Computed values

We ran DFT-HSE06 on CdAlSbSe (R3m) and found that its a is 4.352 Å and its c lattice constant is 21.24 Å.
When Al-site In in TiCuAl (Imma) (site fraction 1/12) is calculated with DFT-r2SCAN, the a is 4.963 Å, the b lattice parameter is 5.115 Å, the c lattice constant is 6.938 Å, the doped-site bond distance d_avg, averaged over the 6 nearest neighbours is 2.586 Å and the ΔV_atom/V_atom is 1.403 %.
We ran DFT-r2SCAN on Nb substituting for Ta in TaMnRh6 (P4/mmm) (1 in 4) and found that its a is 5.430 Å, its c lattice constant is 3.836 Å, its doped-site bond distance d_avg, averaged over the 12 nearest neighbours is 2.718 Å and its ΔV_atom/V_atom is 0.018 %.
When Tl-site Zn (site 2 of 2) in NaTl3Cu4Te2O12 (C2/m) (site fraction 1/6) is calculated with DFT-r2SCAN (remark: not the ground state), the a is 12.91 Å, the b lattice parameter is 9.346 Å, the c lattice constant is 5.306 Å, the doped-site bond distance d_avg, averaged over the 6 nearest neighbours is 2.287 Å and the ΔV_atom/V_atom is 0.005 %.
We ran DFT-HSE06 on Cu substituting for Ga in orthorhombic LaGaO3 (Pnma) (1 in 8) and found that its a is 5.504 Å, its b lattice parameter is 7.772 Å, its c lattice constant is 5.504 Å, its doped-site bond distance d_avg, averaged over the 6 nearest neighbours is 1.984 Å and its ΔV_atom/V_atom is -0.165 %.
When Ag2Cu3 (P4/nmm) is calculated with DFT-r2SCAN, the a is 2.897 Å and the c lattice constant is 16.45 Å.
We ran DFT-r2SCAN on B-site C in LaRu2In2B (P4/mmm) (site fraction 1/4) and found that its a is 4.284 Å, its c lattice constant is 6.096 Å, its doped-site bond distance d_avg, averaged over the 4 nearest neighbours is 2.070 Å and its ΔV_atom/V_atom is -0.414 %.
When a sheet of HfZrS2Te2 is calculated with DFT-r2SCAN, the a is 3.821 Å, the b lattice parameter is 6.599 Å, the average nearest-neighbor distance is 2.658 Å, the distance between the outermost atomic planes is 3.744 Å and the mean separation ⟨d⟩ between zirconium and its 4 closest neighbors is 2.586 Å.
We ran DFT-r2SCAN on Hf-site In (site 1 of 2) in Hf2GeSiO8 (C2) (site fraction 1/4) and found that its a is 6.777 Å, its b lattice parameter is 10.60 Å, its c lattice constant is 4.793 Å, its doped-site bond distance d_avg, averaged over the 8 nearest neighbours is 2.271 Å and its ΔV_atom/V_atom is 1.876 %.
We ran DFT-r2SCAN on Mg2VNi9 (P4/mmm) and found that its a is 3.571 Å and its c lattice constant is 10.73 Å.
When Cd substituting for Zn (site 2 of 3) in Ca6Zn5Ga (C2/m) (1 in 15) is calculated with DFT-r2SCAN, the a is 5.142 Å, the b lattice parameter is 15.44 Å, the c lattice constant is 7.418 Å, the doped-site bond distance d_avg, averaged over the 8 nearest neighbours is 3.224 Å and the ΔV_atom/V_atom is 0.820 %.
When Sr3Au2In7 (C2/m) is calculated with DFT-r2SCAN, the a is 10.73 Å, the b lattice parameter is 6.217 Å, the c lattice constant is 10.21 Å, the mass per unit volume is 7.586 g/cm^3, the average nearest-neighbor distance is 3.050 Å and the angle β between the conventional lattice vectors a and c is 110.2 °.
We ran DFT-r2SCAN on Ti2NbZn (P4/mmm) and found that its a is 4.065 Å and its c lattice constant is 3.937 Å.
When Al-site Zn (site 1 of 3) in InGa4Al3Se8 (P3m1) (site fraction 1/12) is calculated with r2SCAN+D3(BJ), the a is 3.791 Å, the c lattice constant is 32.26 Å, the doped-site bond distance d_avg, averaged over the 4 nearest neighbours is 2.450 Å and the ΔV_atom/V_atom is -0.641 %.
We ran DFT-r2SCAN on Cl substituting for P (6-fold site) in LaCo5P3 (Cmcm) (1 in 12) and found that its a is 3.588 Å, its b lattice parameter is 11.42 Å, its c lattice constant is 11.41 Å, its doped-site bond distance d_avg, averaged over the 6 nearest neighbours is 2.348 Å and its ΔV_atom/V_atom is 0.503 %.
When Ir2Al8Ge (C2/m) is calculated with DFT-r2SCAN, the a is 6.929 Å, the b lattice parameter is 14.25 Å, the c lattice constant is 4.702 Å and the angle β between the conventional lattice vectors a and c is 132.6 °.